With DFT (PBE), we obtain for zincite (zinc monoxide) (-1.6% uniaxial strain along [1-100]) an energy relative to the unstrained cell of 1.164 meV/atom and a uniaxial stress, positive in tension of -1.841 GPa.

Calculations on Cs2TeI6 (cesium hexaiodotellurate(IV)) in Fm-3m, cubic with HSE06 hybrid DFT yield a calculated smallest direct gap of 2.194 eV.

Calculations on BiSbSe3 in P21/m with PET-OMAD-S+D3(BJ) (machine-learned potential) yield a bulk modulus of 49 GPa.

With DFT (PBE), we obtain for TiZrCu in I4mm, tetragonal a density of states within about 0.2 eV of the Fermi level of 0.630 states/eV per atom and a mean Fermi velocity of 3.351 10⁵ m/s.